Calculated properties

Mg2Pd3AuZn10 (Cm, #8) by r2SCAN meta-GGA → mean nearest-neighbour (NN) distance of palladium for a coordination number of 11 2.703 Å, mean nearest-neighbour (NN) distance of gold for a coordination number of 11 2.741 Å